Calculations on ordered W0.5Mo0.5C in Pmm2 with r2SCAN meta-GGA yield a magnetic moment of 0.00 μ_B/atom.